When the Hf–N complex (Hf$_{\mathrm{Ge}}$–N$_{\mathrm{O}}$) in quartz-type GeO$_{2}$ (charge-state-specific ground-state geometry) is calculated with HSE06 (remark: the pair may not be bound; not checked against measurements), the relaxation volume for q = -1, E$_{F}$ at the VBM is 22.1 Å3, the Ω$_{rel}$ for q = -1 with E$_{F}$ at the conduction-band minimum is 13.1 Å3, the rate of change of the formation energy with equibiaxial tensile strain in (001), charge -1, Fermi level at the top of the valence band is -82 meV/%, the strain derivative of the defect formation energy for uniaxial stress along [100] (tensile strain positive), charge state -1, E$_{F}$ at the VBM, minimum over defect orientations is -60 meV/% and the upper limit over orientations of the formation energy vs. tensile strain slope, uniaxial stress along [100], charge -1, Fermi energy at the valence band edge is 9 meV/%.
We ran DD-r2SCAN on a substitutional Pt impurity at the Al site in corundum (Al$_{2}$O$_{3}$) (charge-state-specific ground-state geometry) (remark: not checked against measurements) and found that its relaxation volume for q = -1, E$_{F}$ at the VBM is 12.4 Å3 and its Ω$_{rel}$ for q = -1 with E$_{F}$ at the conduction-band minimum is 4.4 Å3.
We ran DD-r2SCAN on B on Al's site next to Sc on Al's site in wurtzite AlN (P63mc) (in its lowest form at each charge) (remark: not checked against measurements) and found that its relaxation volume for q = -1, E$_{F}$ at the VBM is -1.2 Å3, its Ω$_{rel}$ for q = -1 with E$_{F}$ at the conduction-band minimum is -8.2 Å3, its rate of change of the formation energy with equibiaxial tensile strain in (001), charge -1, Fermi level at the top of the valence band is -164 meV/%, its strain derivative of the defect formation energy for uniaxial stress along [100] (tensile strain positive), charge state -1, E$_{F}$ at the VBM, minimum over defect orientations is -88 meV/% and its upper limit over orientations of the formation energy vs. tensile strain slope, uniaxial stress along [100], charge -1, Fermi energy at the valence band edge is -39 meV/%.
When the Ti–F complex (Ti$_{\mathrm{Zr}}$–F$_{\mathrm{i}}$) in monoclinic ZrO$_{2}$ (charge-state-specific ground-state geometry) is calculated with DD-r2SCAN (remark: not checked against measurements), the relaxation volume for q = -1, E$_{F}$ at the VBM is -2.7 Å3, the Ω$_{rel}$ for q = -1 with E$_{F}$ at the conduction-band minimum is -3.0 Å3, the rate of change of the formation energy with equibiaxial tensile strain in (001), charge -1, Fermi level at the top of the valence band is 110 meV/% and the slope of defect formation energy vs. tensile strain, uniaxial stress along [100], charge -1, Fermi level at the valence band edge is 36 meV/%.
We ran PBEsol on Ga in an interstitial position in bixbyite Sc$_{2}$O$_{3}$ (in the lowest-lying minimum on its diffusion path) (remark: not checked against measurements) and found that its relaxation volume for q = +3, E$_{F}$ at the VBM is 9.0 Å3 and its Ω$_{rel}$ for q = +3 with E$_{F}$ at the conduction-band minimum is 12.0 Å3.
We ran HSE06 on a substitutional vanadium impurity at the Si site in 4H-SiC (P6$_{3}$mc) (charge-state-specific ground-state geometry) (remark: not checked against measurements) and found that its Ω$_{rel}$ at q = 0 is 3.7 Å3, its slope of the defect formation energy versus biaxial strain in the (001) plane (tensile positive) for charge state 0 is -120 meV/%, its strain derivative of the defect formation energy for uniaxial stress along [100] (tensile strain positive), charge state 0, minimum over defect orientations is -54 meV/% and its strain derivative of the defect formation energy for uniaxial stress along [100] (tensile strain positive), charge state 0, maximum over defect orientations is -35 meV/%.
When Ca on Ga's site next to Zn on Ga's site in β-Ga2O3 (C2/m) (in its lowest form at each charge) is calculated with DD-r2SCAN (remark: the pair may not be bound; not checked against measurements), the relaxation volume for q = -2, E$_{F}$ at the VBM is 16.0 Å3, the Ω$_{rel}$ for q = -2 with E$_{F}$ at the conduction-band minimum is 1.6 Å3, the rate of change of the formation energy with equibiaxial tensile strain in (001), charge -2, Fermi level at the top of the valence band is -306 meV/% and the slope of defect formation energy vs. tensile strain, uniaxial stress along [100], charge -2, Fermi level at the valence band edge is -63 meV/%.
We ran r²SCAN on Ti on Si's site next to interstitial H in β-Si3N4 (P63/m) (in its lowest form at each charge) (remark: not checked against measurements) and found that its relaxation volume for q = -1, E$_{F}$ at the VBM is 9.9 Å3, its Ω$_{rel}$ for q = -1 with E$_{F}$ at the conduction-band minimum is 7.6 Å3, its rate of change of the formation energy with equibiaxial tensile strain in (001), charge -1, Fermi level at the top of the valence band is -175 meV/%, its strain derivative of the defect formation energy for uniaxial stress along [100] (tensile strain positive), charge state -1, E$_{F}$ at the VBM, minimum over defect orientations is -105 meV/% and its upper limit over orientations of the formation energy vs. tensile strain slope, uniaxial stress along [100], charge -1, Fermi energy at the valence band edge is -16 meV/%.
When the Al–P complex (Al$_{\mathrm{Si}}$–P$_{\mathrm{Si}}$) in sinoite (Si$_{2}$N$_{2}$O) (charge-state-specific ground-state geometry) is calculated with HSEsol (remark: not checked against measurements), the relaxation volume for q = +1, E$_{F}$ at the VBM is -1.0 Å3 and the Ω$_{rel}$ for q = +1 with E$_{F}$ at the conduction-band minimum is 8.4 Å3.
We ran r²SCAN on I migration by the interstitial mechanism in IrO2 (P42/mnm) (at the highest saddle for diffusion along [001], I next to 6 O and 6 Ir) (remark: rough, from a coarse k-mesh) and found that its relaxation volume ΔV$_{rel}$ is 15.1 Å3.
We ran DD-r2SCAN on the Sn–Sn complex (Sn$_{\mathrm{Hf}}$–Sn$_{\mathrm{Hf}}$) in monoclinic HfO$_{2}$ (P2$_{1}$/c) (charge-state-specific ground-state geometry) (remark: not checked against measurements) and found that its Ω$_{rel}$ at q = 0 is 0.2 Å3, its slope of the defect formation energy versus biaxial strain in the (001) plane (tensile positive) for charge state 0 is 76 meV/% and its ∂E$_{form}$/∂ε for [100] uniaxial loading with free lateral relaxation, tensile strain positive, charge 0 is 1 meV/%.
When interstitial N in Cu2Al3 (P-3m1) (having pushed one Cu off its site) is calculated with r²SCAN, the Ω$_{rel}$ (supercell size: 180 sites) is 3.2 Å3, the separation between the defect atom and its nearest Al neighbour is 1.86 Å and the QTAIM charge of the N defect atom is -2.56 e.
We ran r²SCAN on a substitutional Ag impurity at the In site in bixbyite In$_{2}$O$_{3}$ (charge-state-specific ground-state geometry) (remark: not checked against measurements) and found that its relaxation volume for q = -1, E$_{F}$ at the VBM is 3.8 Å3 and its Ω$_{rel}$ for q = -1 with E$_{F}$ at the conduction-band minimum is -1.6 Å3.
We ran DD-r2SCAN on a substitutional Rh impurity at the Zn site in B4 ZnO (charge-state-specific ground-state geometry) (remark: not checked against measurements) and found that its Ω$_{rel}$ at q = 0 is 5.8 Å3, its slope of the defect formation energy versus biaxial strain in the (001) plane (tensile positive) for charge state 0 is -61 meV/% and its ∂E$_{form}$/∂ε for [100] uniaxial loading with free lateral relaxation, tensile strain positive, charge 0 is -17 meV/%.
We ran HSE06 on Mn in an interstitial position in cubic ZnS (in the lowest-lying minimum on its diffusion path) (remark: not checked against measurements) and found that its relaxation volume for q = +2, E$_{F}$ at the VBM is 25.7 Å3 and its Ω$_{rel}$ for q = +2 with E$_{F}$ at the conduction-band minimum is 46.0 Å3.
We ran RPBE on Mo on Ta's site next to a vacancy of Ta in θ-TaN (P-6m2) (in the lowest form on its migration path) (remark: a rival form or path lies close; not checked against measurements) and found that its relaxation volume ΔV$_{rel}$ is -5.5 Å3.
When the Ga–S complex (Ga$_{\mathrm{Si}}$–S$_{\mathrm{Si}}$) in diamond cubic Si (charge-state-specific ground-state geometry) is calculated with DD-r2SCAN, the Ω$_{rel}$ at q = 0 is 1.7 Å3, the slope of the defect formation energy versus biaxial strain in the (001) plane (tensile positive) for charge state 0 is -13 meV/%, the strain derivative of the defect formation energy for uniaxial stress along [110] (tensile strain positive), charge state 0, minimum over defect orientations is -19 meV/% and the strain derivative of the defect formation energy for uniaxial stress along [110] (tensile strain positive), charge state 0, maximum over defect orientations is 6 meV/%.
When the vacancy–vacancy complex (V$_{\mathrm{O}}$–V$_{\mathrm{Si}}$) in quartz (SiO$_{2}$) (P3$_{2}$21) (charge-state-specific ground-state geometry) is calculated with r²SCAN (remark: depends on the cell's size; not checked against measurements), the Ω$_{rel}$ at q = 0 is -22.6 Å3, the slope of the defect formation energy versus biaxial strain in the (001) plane (tensile positive) for charge state 0 is -114 meV/%, the strain derivative of the defect formation energy for uniaxial stress along [100] (tensile strain positive), charge state 0, minimum over defect orientations is -115 meV/% and the strain derivative of the defect formation energy for uniaxial stress along [100] (tensile strain positive), charge state 0, maximum over defect orientations is 65 meV/%.
When the O–vacancy complex (O$_{\mathrm{i}}$–V$_{\mathrm{Nb}}$) in Nb (Im$\bar{3}$m) is calculated with r²SCAN, the Ω$_{rel}$ (supercell size: 216 sites) is -4.4 Å3, the separation between the defect atom and its nearest Nb neighbour is 2.12 Å, the distance from the O defect atom to the center of the vacant site is 1.59 Å and the QTAIM charge of the O defect atom is -1.34 e.
When P trapped at a vacancy in Ti (P63/mmc) (P next to 12 Ti) is calculated with r²SCAN (remark: rough, from a coarse k-mesh), the relaxation volume ΔV$_{rel}$ is -8.1 Å3.
When Mg on In's site next to a vacancy of P in zinc-blende InP (F-43m) (in its lowest form at each charge) is calculated with r²SCAN, the Ω$_{rel}$ at q = 0 is -13.1 Å3, the minimum dE_f/dε over defect orientations for biaxial tensile strain in the (001) plane, charge state 0 is 33 meV/%, the largest (most positive or least negative) strain derivative of the formation energy among defect orientations, (001) biaxial tension, q = 0 is 86 meV/%, the strain derivative of the defect formation energy for uniaxial stress along [110] (tensile strain positive), charge state 0, minimum over defect orientations is 8 meV/% and the strain derivative of the defect formation energy for uniaxial stress along [110] (tensile strain positive), charge state 0, maximum over defect orientations is 77 meV/%.
When the Al–N complex (Al$_{\mathrm{Si}}$–N$_{\mathrm{O}}$) in zircon-type ZrSiO$_{4}$ (charge-state-specific ground-state geometry) is calculated with r²SCAN (remark: not checked against measurements), the relaxation volume for q = +3, E$_{F}$ at the VBM is 7.9 Å3 and the Ω$_{rel}$ for q = +3 with E$_{F}$ at the conduction-band minimum is 21.1 Å3.
We ran HSE06 on the Mn–Li complex (Mn$_{\mathrm{Ga}}$–Li$_{\mathrm{i}}$) in alpha-GaN (charge-state-specific ground-state geometry) (remark: not checked against measurements) and found that its relaxation volume for q = +1, E$_{F}$ at the VBM is 6.1 Å3, its Ω$_{rel}$ for q = +1 with E$_{F}$ at the conduction-band minimum is 12.2 Å3, its rate of change of the formation energy with equibiaxial tensile strain in (001), charge +1, Fermi level at the top of the valence band is -135 meV/%, its strain derivative of the defect formation energy for uniaxial stress along [100] (tensile strain positive), charge state +1, E$_{F}$ at the VBM, minimum over defect orientations is -85 meV/% and its upper limit over orientations of the formation energy vs. tensile strain slope, uniaxial stress along [100], charge +1, Fermi energy at the valence band edge is -16 meV/%.
When the Mg–vacancy complex (Mg$_{\mathrm{C}}$–V$_{\mathrm{C}}$) in C (Fd$\bar{3}$m) (charge-state-specific ground-state geometry) is calculated with r²SCAN (remark: the spin is unsure), the relaxation volume for q = -1, E$_{F}$ at the VBM is 6.2 Å3, the Ω$_{rel}$ for q = -1 with E$_{F}$ at the conduction-band minimum is 5.4 Å3, the biaxial strain coefficient of the defect formation energy ((001) plane, tensile positive), lowest value over all orientations, charge state -1, Fermi energy at the valence-band edge is -389 meV/%, the largest (most positive) strain derivative of the formation energy among defect orientations, (001) biaxial tension, charge state -1, Fermi level at the valence band maximum is -272 meV/%, the strain derivative of the defect formation energy for uniaxial stress along [110] (tensile strain positive), charge state -1, E$_{F}$ at the VBM, minimum over defect orientations is -281 meV/% and the upper limit over orientations of the formation energy vs. tensile strain slope, uniaxial stress along [110], charge -1, Fermi energy at the valence band edge is -91 meV/%.
We ran r²SCAN on the C–Se complex (C$_{\mathrm{As}}$–Se$_{\mathrm{As}}$) in ZB GaAs (charge-state-specific ground-state geometry) and found that its Ω$_{rel}$ at q = 0 is -24.1 Å3, its minimum dE_f/dε over defect orientations for biaxial tensile strain in the (001) plane, charge state 0 is 117 meV/%, its largest (most positive or least negative) strain derivative of the formation energy among defect orientations, (001) biaxial tension, q = 0 is 129 meV/%, its strain derivative of the defect formation energy for uniaxial stress along [110] (tensile strain positive), charge state 0, minimum over defect orientations is 51 meV/% and its strain derivative of the defect formation energy for uniaxial stress along [110] (tensile strain positive), charge state 0, maximum over defect orientations is 66 meV/%.
We ran r²SCAN on migration of the S interstitial in IrSi (Pnma) (S replacing Si by kick-out, maximum-energy transition state for long-range migration in all three dimensions, coordination of S: 2 Si + 3 Ir) (remark: rough, from a coarse k-mesh) and found that its relaxation volume ΔV$_{rel}$ is 19.6 Å3.
We ran HSE06 on Ni in an interstitial position in zincblende GaP (in the lowest-lying minimum on its diffusion path) (remark: not checked against measurements) and found that its Ω$_{rel}$ at q = 0 is 5.8 Å3.
When Si in an interstitial position in cubic BAs (in the lowest-lying minimum on its diffusion path) is calculated with PBEsol (remark: a rival form or path lies close; not checked against measurements), the Ω$_{rel}$ at q = 0 is 26.7 Å3.
We ran r²SCAN on He trapped at a vacancy of C in Ti2AlC (P63/mmc) (He next to 3 Ti) (remark: rough, from a coarse k-mesh) and found that its relaxation volume ΔV$_{rel}$ is -0.4 Å3.
When Zn in an interstitial position in fluorite CaF$_{2}$ (in the lowest-lying minimum on its diffusion path) is calculated with PBEsol (remark: a rival form or path lies close; not checked against measurements), the relaxation volume for q = +2, E$_{F}$ at the VBM is 16.8 Å3 and the Ω$_{rel}$ for q = +2 with E$_{F}$ at the conduction-band minimum is 38.4 Å3.
We ran r²SCAN on interstitial P in MoN (Pnma) (most stable site, P takes a site of N and pushes that atom out, P next to 6 Mo and 7 N, host N displaced off the lattice sites) (remark: rough, from a coarse k-mesh) and found that its relaxation volume ΔV$_{rel}$ is 19.1 Å3.
We ran r²SCAN on migration of the B interstitial in V (Im$\bar{3}$m) (at the highest-energy saddle point for 3D diffusion, B coordinated by 8 V) (remark: run without spin, though r2SCAN would give the crystal moments; rough, from a coarse k-mesh) and found that its relaxation volume ΔV$_{rel}$ is 9.0 Å3.